First-principles data

RPBE//rev-vdW-DF2 predicts that the reaction HCOOH* → HCO* + OH* on Ir(111) precovered with 1.9 acac per nm² (1.61 nm² cell, acac: acetylacetonate) (remark: not checked against measurements) has a ΔE of reaction with adsorbates at infinite separation of 0.16 eV. RPBE//rev-vdW-DF2 predicts that the reaction HI* → H* + I* on Ru(0001) precovered with 1.3 hfac per nm² (1.59 nm² cell, hfac: hexafluoroacetylacetonate) (remark: not checked against measurements) has a ΔE of reaction with adsorbates at infinite separation of -2.16 eV. RPBE//rev-vdW-DF2 predicts that the decomposition of chemisorbed or physisorbed HCO to surface-bound CO and H on Al/Ru-terminated RuAl(110) (remark: not checked against measurements) has a ΔE of reaction with adsorbates at infinite separation of -1.16 eV. optB88-vdW//rev-vdW-DF2 predicts that the elementary step AlClI* → AlI* + Cl* on the Al/Cu-terminated θ-CuAl$_2$(101) surface (remark: this method puts whole depositions too far uphill) has a ΔE of reaction with adsorbates at infinite separation of 0.05 eV. RPBE//rev-vdW-DF2 gives the reaction SiI$_3$OC(CH$_3$)(CHC(CH$_3$)(O))* ⟶ acac* + SiI$_3$* on a NiSi(010) slab terminated by Ni and Si (cell axes ordered b < a < c) (acac: acetylacetonate) (remark: not checked against measurements; a lower, chelated state may have been missed; an adsorbate has partly split; may include a sideways shift of the top layer, which this method favours) a ΔE of reaction with adsorbates at infinite separation of -1.37 eV. rev-vdW-DF2//r2SCAN+rVV10 gives the etch step (*Br)(*O)2ZnBr → the surface without it + ZnBr2(g) (ZnBr2 leaving; once the site has reacted with 2 HBr) on InGaZnO$_4$ (amorphous, clean surface) (at the Zn that starts bonded to O at 1.92, O at 2.03, Br at 2.33 and Br at 2.63 Å, whose 1.92 Å bond breaks, whose 2.03 Å bond breaks, 1.16 nm² cell) (remark: not checked against measurements; it's only for a move to another site; one patch of a glass that a learned potential made; other bonds change too) a ΔE$_r$ with products still adsorbed of 0.43 eV. r2SCAN+rVV10//rev-vdW-DF2 predicts that the dissociation of Si$_2$H$_6$* into SiH$_3$SiH$_2$* and H* on the Si-terminated Mo$_3$Si(110) surface precovered with 8.9 Si atoms/nm² (lateral cell area: 1.35 nm²) (remark: not checked against measurements) has a ΔE of reaction with adsorbates at infinite separation of -1.24 eV. HSE06-D3(BJ)//r2SCAN+rVV10 predicts that the etch step (*Si)2(*SiH)SiCl + Cl2(g) → (*Si)(*SiH)SiCl2 + *SiCl (Cl2 breaking the Si-Si back bond) on H-terminated Si(100)-(2×1), one H per dimer atom (A = 1.18 nm² per surface cell) (remark: not checked against measurements) has a reaction energy referenced to the separated reactants of -1.83 eV. optB88-vdW//rev-vdW-DF2 gives the elementary step SiH$_4$* → SiH$_3$* + H* on the Si termination of tetragonal MoSi$_2$(112) at 4.8 nm⁻² Cl precoverage (lateral cell area: 1.24 nm²) (remark: not checked against measurements; the surface itself rearranges; the layer rearranges into a higher form than its reference, and a lower one may exist) a ΔE of reaction with adsorbates at infinite separation of -0.27 eV. RPBE//rev-vdW-DF2 gives the reaction AlCpI* → Al(Cp)* + I* on Al-terminated Ni2Al3(10-11) (remark: this method puts whole depositions too far uphill) a ΔE of reaction with adsorbates at infinite separation of -0.82 eV. rev-vdW-DF2//r2SCAN+rVV10 gives the reaction O-H* + SiH3(NiPr2) → O-SiH3* + HNiPr2 (first ligand exchange) on hydroxylated monoclinic ZrO$_2$ (001) with a bridging OH density of 7.5 nm⁻² (lateral cell size 1.07 nm²) (remark: not checked against measurements) a net energy change from isolated reactants to isolated products at the most favorable site examined of -0.87 eV. r2SCAN+rVV10//rev-vdW-DF2 gives bond scission in SiBr$_3$I* yielding SiBr$_2$I* + Br* on Si-terminated HfSi(210) (axes chosen so that b < c < a) (remark: not checked against measurements; an adsorbate has partly split; a pose with a barely broken bond is lower) a ΔE of reaction with adsorbates at infinite separation of -1.16 eV. rev-vdW-DF2 on r2SCAN+rVV10 geometries predicts that the reaction Si-Si + NH3 → Si-NH2 + H-Si of one molecule with one Si-Si bond in silicon-rich hydrogenated amorphous silicon nitride (SiN:H) with 13% H (modelled as Si52N56H16) (at one 2.34 Å bond picked as typical, with the attacked Si bonded to 3 N and 1 Si, and the leaving Si to 2 N and 2 Si at angles of 98°, 118° and 121° to the bond) (remark: the same calculation in r2SCAN+rVV10 missed its lab check on reaction energies; the glass is a bond-switching model; other bonds change too) has an E(product) − E(empty glass) − E(free molecule) of 1.23 eV. RPBE//rev-vdW-DF2 predicts that the reaction ZrI4* + Al* → ZrI3* + AlI* on Al-terminated D023-ZrAl3(110) (remark: this method puts whole depositions too far uphill) has a ΔE of reaction with adsorbates at infinite separation of 0.23 eV. rev-vdW-DF2 predicts that the reaction HCHO* → CH2* + O* on Mo(110) precovered with 1.7 PhEt per nm² (1.75 nm² cell, PhEt: ethylbenzene) (remark: not checked against measurements; the search may have missed a lower arrangement of the layer) has a ΔE of reaction with adsorbates at infinite separation of -1.61 eV. PBE0-D3(BJ) on r2SCAN+rVV10 geometries predicts that the reaction Si-O + HBr → Si-Br + H-O of one molecule with one Si-O bond in x = 1.75 composition of a-SiOₓ modeled by Si$_{40}$O$_{70}$ (for one 1.63 Å bond between the attacked Si (bound to 3 O, 1 Si) and the leaving O (bound to 2 Si, bond angle 129°), selected for a low-energy transition state) (remark: the same calculation in r2SCAN+rVV10 missed its lab check on reaction energies; the glass is a bond-switching model) has an E(product) − E(empty glass) − E(free molecule) of 0.03 eV.